Simulation summary

In2SeTe [Cm], sheet, 1 layer thick by r2SCAN+D4 -> harmonic mean of the directional hole effective masses 0.783 mₑ